amorphous InGaZnO4 (cooled at 270 K/ps), O atom (bonded to 2 In and 2 Zn at 1.97 to 2.35 Å), defect-free, quenched sample 4 by HSE06 on r2SCAN geometries (remark: such values missed their lab check; a learned potential made the glass) => C_Q(¹⁷O) 2.97 MHz